First-principles data

1. Al1 Zn3(11-20) surface (No. 166), 4.2 Å thick layer: DFT (r2SCAN) mean nearest-neighbor separation 2.682 Å, distance between the top and bottom atomic planes of the slab 2.891 Å, minimum interatomic distance 2.678 Å
2. Ca2 O3 Sc1, (001)-oriented slab, roughly 10 Å in thickness, a {110} face of the cubic parent, outermost calcium substituted with strontium: DFT (PBEsol) mean nearest-neighbor separation 2.231 Å, z_max − z_min of the atomic positions 8.979 Å, minimum distance d_min from a substitution site to any atom in the rest of the slab 2.441 Å
3. Ru1 Si1 Zn2(10-10) surface (No. 194), 3.4 Å thick layer: DFT (r2SCAN) mean nearest-neighbor separation 2.342 Å, distance between the top and bottom atomic planes of the slab 2.929 Å, minimum interatomic distance 2.185 Å
4. Ba1 Ru1 Y3(10-10) surface (No. 194), 6.7 Å thick layer: DFT (r2SCAN) mean nearest-neighbor separation 2.941 Å, distance between the top and bottom atomic planes of the slab 5.341 Å, minimum interatomic distance 2.651 Å
5. As2 La1 U1(110) surface (No. 123), 5.9 Å thick layer: DFT (PBEsol) mean nearest-neighbor separation 2.877 Å, distance between the top and bottom atomic planes of the slab 3.221 Å, minimum interatomic distance 2.808 Å
6. tetragonal CeC2 (I4/mmm), (110) surface, 15.7 Å film: DFT (r2SCAN) mean nearest-neighbor separation 1.703 Å, distance between the top and bottom atomic planes of the slab 13.41 Å, minimum interatomic distance 1.291 Å
7. Br5 In1 Tl4(100) surface (No. 87), 15.5 Å thick layer: hybrid DFT (HSE06) mean nearest-neighbor separation 3.205 Å, distance between the top and bottom atomic planes of the slab 14.55 Å, minimum interatomic distance 3.086 Å
8. Rh1 Sn2 Sr1 Zn1(100) surface (No. 129), 4.6 Å thick layer: DFT (r2SCAN) mean nearest-neighbor separation 2.748 Å, distance between the top and bottom atomic planes of the slab 3.413 Å, minimum interatomic distance 2.630 Å
9. Al2NP (R3m), (11-20) surface, 6.9 Å film: DFT (r2SCAN) mean nearest-neighbor separation 1.963 Å, distance between the top and bottom atomic planes of the slab 6.266 Å, minimum interatomic distance 1.811 Å
10. Nb1 O4 V1(001) surface (No. 88), 5.1 Å thick layer: DFT (r2SCAN) mean nearest-neighbor separation 1.869 Å, distance between the top and bottom atomic planes of the slab 4.335 Å, minimum interatomic distance 1.865 Å
11. Al1 Cs1 Se2(001) surface (No. 15), 16.6 Å thick layer: hybrid DFT (HSE06) mean nearest-neighbor separation 2.702 Å, distance between the top and bottom atomic planes of the slab 15.64 Å, minimum interatomic distance 2.213 Å
12. Ir1 Ru1 Sc2(110) surface (No. 225), 6.7 Å thick layer: DFT (r2SCAN) mean nearest-neighbor separation 2.726 Å, distance between the top and bottom atomic planes of the slab 4.546 Å, minimum interatomic distance 2.673 Å
13. B2 HfRu (Pm-3m), (110) surface, 13.6 Å film: DFT (r2SCAN) mean nearest-neighbor separation 2.733 Å, distance between the top and bottom atomic planes of the slab 11.43 Å, minimum interatomic distance 2.634 Å
14. Sn1 V2(110) surface (No. 139), 9.1 Å thick layer: DFT (r2SCAN) mean nearest-neighbor separation 2.510 Å, distance between the top and bottom atomic planes of the slab 7.635 Å, minimum interatomic distance 2.375 Å
15. SrPtAs (I41md), (100) surface, 12.8 Å film: DFT (r2SCAN) mean nearest-neighbor separation 2.686 Å, distance between the top and bottom atomic planes of the slab 11.70 Å, minimum interatomic distance 2.400 Å
16. Cl6 Rb2 Ta1(111) surface (No. 225), 5.7 Å thick layer: DFT (r2SCAN) mean nearest-neighbor separation 2.631 Å, distance between the top and bottom atomic planes of the slab 2.782 Å, minimum interatomic distance 2.412 Å